DFT results

Compound	Space group	Case	Method	Remark	Surface energy γ [J/m2]
Cu$_{11}$Au$_{7}$Si$_{2}$	No. 123	(001)-oriented surface	r²SCAN	-	0.97
Pd$_{8}$InB	No. 148	(0001)-oriented surface	r²SCAN	-	1.31
UTaC$_{2}$	No. 194	(10$\bar{1}$2)-oriented surface	r²SCAN	-	2.35
LiMg$_{3}$IrPtGa$_{2}$	No. 115	(111)-oriented surface	r2SCAN+rVV10	-	1.20
Sr$_{2}$Ag$_{5}$Sn$_{3}$	No. 72	(010)-oriented surface	r²SCAN	-	0.70
As$_{23}$Te$_{2}$S$_{24}$Br$_{23}$	No. 1	(100)-oriented surface	r2SCAN+rVV10	-	0.19
ordered Ga$_{0.2}$Al$_{0.8}$N	No. 4	(001)-oriented surface	r2SCAN+rVV10	-	2.57
Ca$_{3}$Sc$_{4}$O$_{9}$	No. 12	(203)-oriented surface	r²SCAN	-	1.35
ordered Mg$_{0.5}$Zn$_{0.5}$AlAsTe	No. 113	(102)-oriented surface	r²SCAN	-	0.49
MnFe$_{3}$Ga	No. 11	(012)-oriented surface	r²SCAN	-	2.09
TiIr4Zn3	Im-3m	(321) surface	r²SCAN	-	2.44
TiNiSb	No. 216	(110)-oriented surface	r²SCAN	-	1.13
YNb$_{3}$Se$_{6}$	No. 182	(10$\bar{1}$3)-oriented surface	r²SCAN	may be polar	1.02
Cu5InSi2Se8	P1	(-111) surface	r²SCAN	may be polar	0.40
Ni20Al3B6	Fm-3m	(110) surface, no spin	r²SCAN	-	2.59
Ba3Ir4Ge16	I4/mmm	(116) surface	r2SCAN+rVV10	-	0.99
wurtzite ZnO	-	(11$\bar{2}$0)-oriented surface	r²SCAN	-	1.17
Ag$_{15}$MgCd$_{8}$AlGe$_{7}$Se$_{32}$	No. 1	(101)-oriented surface	r²SCAN	-	0.33
Na$_{3}$Sr$_{2}$CaIn$_{3}$O$_{9}$	No. 5	(11$\bar{1}$)-oriented surface	r²SCAN	-	0.85
hexagonal HoGaO$_{3}$	No. 185	(21$\bar{3}$0)-oriented surface	r²SCAN	-	1.08
ErMgPd	No. 189	(11$\bar{2}$0)-oriented surface	r²SCAN	-	1.10
SrY3Zn2Si2Sb2	R-3m	(0001) surface	r²SCAN	-	1.03
Gd$_{2}$YO$_{3}$ClF$_{2}$	No. 164	(0001)-oriented surface	r2SCAN+rVV10	-	0.16
Fe5Al6	Immm	(011) surface	r²SCAN	-	1.92
LaGaN	No. 129	(100)-oriented surface	LDA	-	1.04
AcSn$_{3}$	No. 166	(0001)-oriented surface	r²SCAN	-	0.49
SrY$_{2}$Ge$_{4}$O$_{12}$	No. 125	(110)-oriented surface	r²SCAN	-	1.11
Ag2CdSiS4	Pmn21	(230) surface	r²SCAN	perhaps lowered by a distortion	0.29
ScCoGa$_{5}$	No. 123	(113)-oriented surface, spin polarization neglected	r²SCAN	-	1.28
Bi$_{8}$In$_{3}$IrTa$_{3}$AsO$_{28}$	No. 1	(100)-oriented surface	r²SCAN	may be polar	0.87
ScIr$_{2}$Si$_{2}$	No. 139	(001)-oriented surface	r²SCAN	-	1.59
Cu$_{3}$SCl$_{2}$	No. 44	(010)-oriented surface	r²SCAN	-	0.09